According to r2SCAN with HSE06 band edges, K vacancy in K2SrP4O12 (space group I-4) (remark: further charges may be stable) has a number of unpaired electrons (q = 0) of 1 and a number of unpaired electrons (q = -1) of 0.00.